{"compound": "Cd2Hg2Se3Te", "space_group": "Pm", "method": "SG4", "volume [Å³ per atom]": 30.1}
{"compound": "WLiCsO4", "space_group": "I-4", "method": "PET-OMat-S (machine-learned potential)", "volume [Å³ per atom]": 21.8}
{"compound": "Be4Si3CN8", "space_group": "C2", "method": "PET-OMAD-S (machine-learned potential)", "volume [Å³ per atom]": 8.1}
{"compound": "ordered Ga0.8Al0.2Sb", "space_group": "Imm2", "method": "PET-OMat-S (machine-learned potential)", "formation energy [eV per atom]": -0.14}